DFT results

1. SnPbGe6Se6Te2 (space group Pm): PBEsol E$_{form}$ -0.2 eV per atom
2. RhRu$_4$Ti$_5$ (space group P4/mmm): optB88-vdW (remark: doubtful: it includes the strain energy of another functional's geometry) E$_{form}$ -0.8 eV per atom
3. PtCu5Zn6 (space group Immm): SG4 (remark: doubtful: it includes the strain energy of another functional's geometry) E$_{form}$ -0.2 eV per atom
4. AsCd$_2$GeP$_3$Sn (space group P1): LDA (remark: doubtful: it includes the strain energy of another functional's geometry) E$_{form}$ -0.1 eV per atom
5. Ga$_2$S$_3$ (digallium trisulfide) (space group I4$_1$md): r²SCAN E$_{form}$ -0.8 eV per atom; vs experiment: Ga2S3 (Cc): formation enthalpy = -1.07 eV/atom (298 K)
6. Mo$_2$Ta$_2$W$_5$ (space group Immm): OFR2 (remark: doubtful: it includes the strain energy of another functional's geometry) E$_{form}$ -0.1 eV per atom
7. SSe$_{11}$Sn$_6$ (space group Cm): rev-vdW-DF2 E$_{form}$ -0.4 eV per atom
8. NiPtRhW (space group I$\bar{4}$m2): PBEsol E$_{form}$ -0.3 eV per atom
9. Sc2AgAuSn2S8 (space group Imm2): SOGGA11 E$_{form}$ -0.8 eV per atom
10. ScS (scandium monosulphide) (space group P6$_3$/mmc): PET-OMat-S (machine-learned potential) E$_{form}$ -1.8 eV per atom; vs experiment: ScS (NaCl type, Fm-3m): formation enthalpy = -413 kJ/mol (298 K)
11. Al$_2$Ca$_4$Cu$_3$Zn$_3$ (space group Pm): HSE06 E$_{form}$ -0.2 eV per atom
12. MgRh$_5$Ti$_4$ (space group P4/mmm): HSE06 (remark: doubtful: it includes the strain energy of another functional's geometry) E$_{form}$ -0.9 eV per atom